{"compound": "bixbyite In2O3", "method": "r2SCAN0", "C33 [GPa]": 279, "C44 [GPa]": 72.8, "C66 [GPa]": 72.8}
{"compound": "312 MAX phase Ti3GeC2", "method": "AM05", "C33 [GPa]": 351, "C44 [GPa]": 147, "C66 [GPa]": 141}